First-principles data

Within r²SCAN, Ru-for-Al substitution at the CSL interface of Al$_{3}$Sc(111) and Ti-terminated TiN(111) (one solute atom per 0.87 nm², matched at 1:4 surface cells, rotated by 0°, TiN strained by -3.4% and -3.4%) (remark: not checked against measurements; an idealized interface, with no sites tried inside the TiN) is found to have a minimum segregation energy over all sites, relative to a substitutional site in bulk Al$_{3}$Sc (negative if bound) of 0.27 eV. Within GGA-PBEsol, antipolar orthorhombic (Pbca) HfO2 with In on 6.25% of the cation sites and compensating vacancies on 1.56% of the O sites (clamped to the polar phase's (001) plane at -2% biaxial strain, in its own lowest orientation, one quasi-random Hf30In2O63 cell) (remark: not checked against measurements) is found to have a min(a$_{pc}$, b$_{pc}$, c$_{pc}$) of 4.927 angstrom, an intermediate axis length of the pseudocubic unit cell of 5.126 angstrom and a maximum pseudocubic lattice parameter of 5.234 angstrom. the first intermediate in the aqueous cleavage of the Si-O bond of SiF3-OGa(OH)2(H2O) (a cluster model of a silicate of Ga) by H3PO4 (3 further explicit waters, etchant at 1 mol/L, associative path; at this point: adduct) was studied in B3LYP-D4/C-PCM, where its Si–O(leaving group) distance equals 1.626 angstrom. Within LDA on r²SCAN+rVV10 geometries, an unsupported (010) nanosheet comprising 6 cationic layers of orthorhombic Pca21-ZrO$_{2}$ (polar axis c, with 1 × (O replaced by 2 Cl) on each face per 27 Å² cell) (remark: not checked against measurements; the bare film is only metastable) is found to have an energy of the exchange reaction between the bare film and HCl, evolving H$_{2}$O, per O replaced by 2 Cl (negative if exothermic) of -1.787 eV. The model's only Ge atom bonded to three O and one H in the amorphous GeO2 in a stack of GeO2 on Ge(001) was studied in PBEsol on HSE06 geometries (remark: atoms' shifts narrowly missed their lab check; one small model of the interface; includes this model's interface dipole), where its initial-state Ge 2p binding-energy shift (relative to the mean line inside the Ge) equals -0.15 eV. Within HSE06 ΔSCF on r²SCAN+rVV10 geometries, a C atom (bonded to 3 H and C) of intact adsorbed acetic acid on clean α-Al$_{2}$O$_{3}$(1$\bar{1}$02) (coverage 0.82 per nm²) (remark: at best metastable, as a reacted form is lower) is found to have a C 1s BE (vs. E$_{vac}$ of the adsorbate-free surface, one-point calibration to experiment) of 290.50 eV. GaAlAs2 (P-4m2) with Se on 3.12% of the As sites (6.8×10²⁰ cm⁻³) (ordered alloy, periodic array of neutral dopants, at the undoped r2SCAN lattice, no spin-orbit coupling) was studied in TASK on r²SCAN geometries (remark: the same calculation in HSE06 missed its lab check), where its m*$_{opt}$ (undoped host, rigid bands, same electron concentration) equals 0.337 m₀ and its unscreened plasma energy of the undoped host in the rigid-band approximation at the same electron concentration equals 1.67 eV. layered hexagonal AlN, held flat, with Hf substituted on 6.25% of cation sites and 2.08% of cation sites left vacant for charge compensation (clamped to the wurtzite phase's (0001) plane at +2% biaxial strain, one quasi-random Al44Hf3N48 cell) was studied in LDA (remark: not checked against measurements), where its a equals 3.185 angstrom and its c equals 4.326 angstrom. A Ni substitutional on Mg in orthorhombic ordered Mg$_{0.5}$Zn$_{0.5}$O in Pmc2$_{1}$ (an ordered alloy) was studied in HSE06 (remark: less sure for a partly filled d or f shell; the host's gap may be too narrow; this method missed its lab check), where its E(+1/0) - E$_{VBM}$ equals 1.54 eV and its E$_{CBM}$ - E(+1/0) equals 2.32 eV. A Ga atom (with a share of the trapped electrons; neighbours O at 1.86, 1.93 and 2.02 Å; nearest metal Zn at 2.50 Å; 3.48 Å from the defect) at interstitial H (charge -1; as a hydroxyl; nearest metals Zn at 2.4 Å, Zn at 2.4 Å, Zn at 2.6 Å, Zn at 2.7 Å and Zn at 3.2 Å) in amorphous Ga-Zn mixed oxide with a molar Ga-to-Zn ratio of 1:1 was studied in r²SCAN (remark: not checked against measurements; a learned potential made the glass; metals trap two of the electrons; includes a lasting rearrangement of the glass; without the cell's charged background, about 0.2 eV higher per unit of positive charge; with the core hole its sign may differ), where its Ga 1s BE shift (initial state only) vs. mean Ga BE of the defect-free film equals -0.40 eV and its initial-state ΔBE(Ga 1s) vs. the same atom without the defect equals -0.11 eV. The complex formed by a Zn substitutional on Ga and a F substitutional on O in monoclinic Ga$_{2}$O$_{3}$ (charge +1, spin 1/2, on the Ga site with 4 O at a mean 1.84 Å and the O site with 3 Ga at a mean 1.91 Å, about C1 symmetry, nucleus: O with 3 Ga at 1.88 to 2.04 Å, 2.39 Å from the atom with the most spin) was studied in PBEsol on HSE06 geometries, where its ¹⁷O isotropic hyperfine coupling constant equals -34.9 MHz, its ¹⁷O dipolar hyperfine coupling T (A∥ = a$_{iso}$ + 2T) equals -43.7 MHz, its e²qQ/h for ¹⁷O equals 0.69 MHz and its Voronoi spin population of the atom equals 0.277 electrons. the intermediate in the aqueous cleavage of the Si-H bond of Si(OSiH3)2(SiH3)-H (a cluster model of silicon's native oxide) by F⁻ with NH4⁺ (3 further explicit waters, etchant at 1 mol/L, its parts already together, associative path; at this point: adduct) was studied in ωB97M-V/SMD//B3LYP-D4, where its Si-H Wiberg bond order (bond to the leaving group) equals 0.86, its net atomic charge of the silicon centre from intrinsic atomic orbitals equals 1.21 e, its partial charge on the leaving hydrogen from intrinsic atomic orbital analysis equals -0.20 e and its Wiberg bond order (WBO) of the new silicon–fluorine bond equals 0.36. The recoil ejection of HfCl4 from the surface of reconstructed, initially unterminated m-HfO$_{2}$(001) with 2 Cl substituting for each O (5.7 per nm²) (kick along the outward normal to the group HfCl4 as a whole with ligands that it shared with its neighbours, which has 2 Hf-O and 3 Cl-Hf bonds to the surface and whose Hf lies 2.26 Å below the highest atom, 1.06 nm² cell at 0 K, one trajectory after a recoil of 6.713 eV) was studied in r²SCAN molecular dynamics (remark: may be off, as the trajectory didn't conserve energy well), where its restoring force on the HfCl$_{4}$ group at t = 806.02 fs equals -0.14 eV/Å, its restoring force on the HfCl$_{4}$ group at t = 893.02 fs equals -0.07 eV/Å, its restoring force on the HfCl$_{4}$ group at t = 980.01 fs equals 0.01 eV/Å and its restoring force on the HfCl$_{4}$ group at t = 1064.01 fs equals 0.02 eV/Å. Platinum as a solute on the (100) face of cubic Cu in Fm$\bar{3}$m (unreconstructed, with the step along [011], on the vicinal (9 -1 1) surface with terraces 11.4 Å wide, one Pt per 7.6 Å of step, with Pt attached to the step as an adatom) was studied in GGA-PBEsol (remark: converged only to about 0.04 eV), where its change in work function (Φ − Φ$_{clean}$) equals 0.13 eV. Within PBE0-D3(BJ) on r²SCAN+rVV10 geometries, the reaction B-N + CH3OH → B-OCH3 + H-N of one molecule with one B-N bond in amorphous SiBCN with 8% H (modelled as Si28B24N54C8H10) (lowest found in a search over such bonds) (remark: the same calculation in r2SCAN+rVV10 missed its lab check on reaction energies; the glass is a bond-switching model; this glass's gap and easiest reactions may be those of defects; the attacked bond doesn't fully break) is found to have a Δ$_{r}$E relative to the infinitely separated molecule and glass, negative if exoergic of -2.61 eV. single Ca atom on freestanding 1H-MoTe$_{2}$ monolayer with one Te vacancy in the top Te layer was studied in RPBE on r²SCAN+rVV10 geometries (remark: not checked against measurements; assumes that the spin changes freely), where its E$_{b}$(top→bottom) through the sheet, referenced to the landing site equals 3.94 eV and its through-layer migration barrier for an atom landing on the lower face, relative to its landing site equals 2.02 eV.